DFT results

r²SCAN run on zincblende GaP, mercury at the gallium position (Hg_Ga), charge -1, atom: Ga with 4 P at 2.32 to 2.37 Å, 3.9 Å from the defect finished: ground-state Bader charge of Ga = 0.80 e, Ga Bader charge variation ΔQ with respect to the perfect lattice = 0.00 e